{"formula": "orthorhombic ordered ZrGe0.5Si0.5O4", "sg": "Cmm2", "case": "neutral oxygen-site vacancy (site 2 of 4), 24-atom host supercell", "xc": "DFT (PBE)", "mean outward NN displacement Δr around the defect [Å]": -0.046, "maximum host-atom displacement [Å]": 0.373}
{"formula": "monoclinic ordered YTa0.5Nb0.5O4", "sg": "C2", "case": "neutral yttrium-site vacancy (site 1 of 2), 24-atom host supercell", "xc": "DFT (r2SCAN)", "mean outward NN displacement Δr around the defect [Å]": 0.147, "maximum host-atom displacement [Å]": 0.275}
{"formula": "tetragonal Pb2SnTiO6", "sg": "P4mm", "case": "neutral lead-site vacancy, 40-atom host supercell", "xc": "DFT (PBEsol)", "mean outward NN displacement Δr around the defect [Å]": 0.186, "maximum host-atom displacement [Å]": 0.518}
{"formula": "cubic Au3Cd", "sg": "Pm-3m", "case": "neutral cadmium-site vacancy, 32-atom host supercell", "xc": "DFT (PBE)", "mean outward NN displacement Δr around the defect [Å]": -0.061, "maximum host-atom displacement [Å]": 0.061}
{"formula": "MgCoGeO4", "sg": "Imma", "case": "neutral Ge vacancy, 28-atom cell", "xc": "DFT (PBEsol)", "mean outward NN displacement Δr around the defect [Å]": 0.277, "maximum host-atom displacement [Å]": 0.450}
{"formula": "rhombohedral indium oxide", "sg": "R3m", "case": "neutral oxygen-site vacancy (site 3 of 3), 35-atom host supercell", "xc": "DFT (r2SCAN)", "mean outward NN displacement Δr around the defect [Å]": 0.123, "maximum host-atom displacement [Å]": 0.265}
{"formula": "manganese titanate-II", "case": "neutral manganese-on-titanium antisite, 40-atom host supercell", "xc": "DFT (PBE)", "mean outward NN displacement Δr around the defect [Å]": -0.037, "maximum host-atom displacement [Å]": 0.056}
{"formula": "low cristobalite (silica)", "case": "neutral oxygen-site vacancy, 24-atom host supercell", "xc": "DFT (PBE)", "mean outward NN displacement Δr around the defect [Å]": -0.299}
{"formula": "LaYO3", "sg": "P21/m", "case": "neutral O vacancy (next to 3 La and 1 Y), 30-atom cell", "xc": "DFT-LDA", "mean outward NN displacement Δr around the defect [Å]": 0.047, "maximum host-atom displacement [Å]": 0.108}
{"formula": "trigonal MgZn2S2Se", "sg": "P3m1", "case": "neutral magnesium-site vacancy, 24-atom host supercell", "xc": "DFT (PBE)", "mean outward NN displacement Δr around the defect [Å]": -0.053, "maximum host-atom displacement [Å]": 0.102}
{"formula": "Mo2CuNiAl8", "sg": "P4/mmm", "case": "neutral Cu-on-Mo antisite (next to 8 Al and 2 Cu), 24-atom cell", "xc": "DFT (PBEsol)", "mean outward NN displacement Δr around the defect [Å]": -0.012, "maximum host-atom displacement [Å]": 0.080}
{"formula": "tetragonal ordered TaNSe0.25S0.75", "sg": "I4mm", "case": "neutral sulfur-site vacancy (next to 4 N, 2 S, 2 Se and 5 Ta), 24-atom host supercell", "xc": "DFT (PBEsol)", "mean outward NN displacement Δr around the defect [Å]": -0.055, "maximum host-atom displacement [Å]": 0.218}
{"formula": "GaBP2", "sg": "R3m", "case": "neutral B vacancy, 28-atom cell", "xc": "DFT (r2SCAN)", "mean outward NN displacement Δr around the defect [Å]": -0.321, "maximum host-atom displacement [Å]": 1.826}
{"formula": "monoclinic ordered Ge1.5Si1.5N4", "sg": "Pm", "case": "neutral silicon-site vacancy (site 2 of 3), 28-atom host supercell", "xc": "DFT (PBEsol)", "mean outward NN displacement Δr around the defect [Å]": 0.160, "maximum host-atom displacement [Å]": 0.228}
{"formula": "Ga4TeSe2S", "sg": "P3m1", "case": "neutral S-on-Ga antisite (site 3 of 4), 32-atom cell", "xc": "r2SCAN+D3(BJ)", "mean outward NN displacement Δr around the defect [Å]": 0.206, "maximum host-atom displacement [Å]": 0.831}
{"formula": "orthorhombic aluminum antimonide", "sg": "Cmcm", "case": "neutral antimony-on-aluminum antisite, 32-atom host supercell", "xc": "DFT (PBEsol)", "mean outward NN displacement Δr around the defect [Å]": 0.120, "maximum host-atom displacement [Å]": 0.179}
{"formula": "B19 TiPt", "sg": "Pmma", "case": "neutral Pt vacancy, 32-atom cell", "xc": "DFT (r2SCAN)", "mean outward NN displacement Δr around the defect [Å]": -0.032, "maximum host-atom displacement [Å]": 0.127}
{"formula": "orthorhombic CoNi3Si8", "sg": "Pmmm", "case": "neutral silicon-site vacancy (next to 4 Ni), 24-atom host supercell", "xc": "DFT (PBEsol)", "mean outward NN displacement Δr around the defect [Å]": 0.011, "maximum host-atom displacement [Å]": 0.042}
{"formula": "orthorhombic AlB3P2Sb2", "sg": "Cmm2", "case": "neutral phosphorus-site vacancy, 32-atom host supercell", "xc": "DFT (r2SCAN)", "mean outward NN displacement Δr around the defect [Å]": -0.483, "maximum host-atom displacement [Å]": 2.260}
{"formula": "hexagonal HfMoN2", "sg": "P-6m2", "case": "neutral hafnium-on-molybdenum antisite, 36-atom host supercell", "xc": "DFT (PBEsol)", "mean outward NN displacement Δr around the defect [Å]": 0.041, "maximum host-atom displacement [Å]": 0.042}
{"formula": "inverse spinel magnesium gallate", "sg": "Imma", "case": "neutral oxygen-site vacancy (next to 3 Ga and 1 Mg), 28-atom host supercell", "xc": "DFT (r2SCAN)", "mean outward NN displacement Δr around the defect [Å]": -0.030, "maximum host-atom displacement [Å]": 0.252}
{"formula": "hexagonal ReRu3", "sg": "P63/mmc", "case": "neutral ruthenium-site vacancy, 24-atom host supercell", "xc": "DFT (PBEsol)", "mean outward NN displacement Δr around the defect [Å]": -0.018, "maximum host-atom displacement [Å]": 0.046}
{"formula": "LiMg14Sn", "sg": "Amm2", "case": "neutral Li-on-Mg antisite (site 7 of 7), 32-atom cell", "xc": "DFT (r2SCAN)", "mean outward NN displacement Δr around the defect [Å]": -0.015, "maximum host-atom displacement [Å]": 0.029}
{"formula": "chalcopyrite AgInS2", "sg": "I-42d", "case": "neutral In-on-Ag antisite, 32-atom cell", "xc": "DFT (r2SCAN)", "mean outward NN displacement Δr around the defect [Å]": 0.254, "maximum host-atom displacement [Å]": 0.267}
{"formula": "monoclinic ordered MoS0.25Se0.25Te1.5", "sg": "Pm", "case": "neutral tellurium-site vacancy (site 3 of 6), 24-atom host supercell", "xc": "rev-vdW-DF2", "mean outward NN displacement Δr around the defect [Å]": -0.041, "maximum host-atom displacement [Å]": 0.083}
{"formula": "tetragonal ordered Sn0.5Ge0.5Te", "sg": "P4/mmm", "case": "neutral tin-site vacancy, 32-atom host supercell", "xc": "DFT (PBEsol)", "mean outward NN displacement Δr around the defect [Å]": -0.040, "maximum host-atom displacement [Å]": 0.070}
{"formula": "trigonal TaSiC2", "sg": "P3m1", "case": "neutral silicon-on-tantalum antisite (site 1 of 3), 36-atom host supercell", "xc": "DFT (PBEsol)", "mean outward NN displacement Δr around the defect [Å]": -0.181, "maximum host-atom displacement [Å]": 0.193}
{"formula": "monoclinic Bi3V3N8", "sg": "Pm", "case": "neutral bismuth-site vacancy (site 3 of 3), 28-atom host supercell", "xc": "DFT (PBE)", "mean outward NN displacement Δr around the defect [Å]": 0.155, "maximum host-atom displacement [Å]": 0.296}
{"formula": "BiSb3Se3Te3", "sg": "P1", "case": "neutral Te vacancy (next to 1 Bi and 2 Sb), 30-atom cell", "xc": "DFT (PBE)", "mean outward NN displacement Δr around the defect [Å]": -0.065, "maximum host-atom displacement [Å]": 0.228}
{"formula": "trigonal ordered Sn0.5Si1.5GeC", "sg": "P3m1", "case": "neutral silicon-on-germanium antisite (3-fold site), 32-atom host supercell", "xc": "DFT (PBE)", "mean outward NN displacement Δr around the defect [Å]": -0.028, "maximum host-atom displacement [Å]": 0.036}
{"formula": "rhombohedral aluminum sulfide", "sg": "R-3c", "case": "neutral aluminum-site vacancy, 40-atom host supercell", "xc": "DFT (PBEsol)", "mean outward NN displacement Δr around the defect [Å]": 0.043, "maximum host-atom displacement [Å]": 0.198}
{"formula": "half-Heusler ScPtSb", "case": "neutral platinum-on-scandium antisite, 24-atom host supercell", "xc": "DFT (PBE)", "mean outward NN displacement Δr around the defect [Å]": 0.048, "maximum host-atom displacement [Å]": 0.048}